First-principles data

compound	symmetry	functional	result
PdCu4Si (palladium copper silicide)	C2/m	DFT-r2SCAN	C46 14.5 GPa
TiNiGe	Pnma	DFT-r2SCAN	C11 264 GPa; C12 121 GPa; C13 102 GPa; C22 262 GPa; C23 133 GPa; C33 311 GPa
NiRh6Ga	C2/m	DFT-r2SCAN	C11 401 GPa; C12 196 GPa; C13 150 GPa; C22 349 GPa; C23 199 GPa; C33 392 GPa
Zr2NiAl intermetallic	P-1	DFT-r2SCAN	C45 2.7 GPa; C46 -2.2 GPa; C56 0.6 GPa
Pd3Pt2Al intermetallic	Cmmm	DFT-r2SCAN	C11 269 GPa; C12 188 GPa; C13 180 GPa; C22 269 GPa; C23 191 GPa; C33 257 GPa
ordered AgGa0.5Al0.5Te2	I-4	r2SCAN+rVV10	C11 65.7 GPa; C12 41.5 GPa; C13 42.8 GPa; C33 60.7 GPa; C44 23.4 GPa; C66 24.0 GPa
Ca2AgIn3 intermetallic	Pmm2	DFT-r2SCAN	C11 53.9 GPa; C12 23.7 GPa; C13 18.6 GPa; C22 109 GPa; C23 39.0 GPa; C33 116 GPa
BaSr4Ca intermetallic	C2/m	DFT-r2SCAN	C11 29.8 GPa; C12 1.2 GPa; C13 5.6 GPa; C22 26.5 GPa; C23 8.0 GPa; C33 21.5 GPa
ordered Cd0.5Zn0.5S	P-4m2	DFT-r2SCAN	C11 108 GPa; C12 36.1 GPa; C13 59.5 GPa; C33 92.1 GPa; C44 33.5 GPa; C66 13.9 GPa
YTi2Co2 intermetallic	I4/mmm	DFT-r2SCAN	C11 170 GPa; C12 123 GPa; C13 98.9 GPa; C33 178 GPa; C44 38.8 GPa; C66 70.9 GPa
LaMnAgGe2 (lanthanum manganese silver germanide)	I-4m2	DFT-r2SCAN	C11 157 GPa; C12 40.7 GPa; C13 59.9 GPa; C33 133 GPa; C44 58.7 GPa; C66 46.5 GPa
Sb2Se3	P21/m	r2SCAN+rVV10	C11 26.9 GPa; C12 12.5 GPa; C13 23.6 GPa; C22 80.2 GPa; C23 24.5 GPa; C33 53.6 GPa